Calculated properties

With DFT-r2SCAN, we obtain for gamma′-Co<sub>4</sub>N a NN Co–N separation of 1.85 angstrom and a Co–Co nearest-neighbor distance of 2.62 angstrom.

With r2SCAN+U, we obtain for Sr<sub>6</sub>ScCr(BO<sub>3</sub>)<sub>6</sub> (space group R-3) a NN B–O separation of 1.36 angstrom, a NN Cr–O separation of 1.99 angstrom, a NN Sc–O separation of 2.13 angstrom and a NN Sr–O separation of 2.54 angstrom.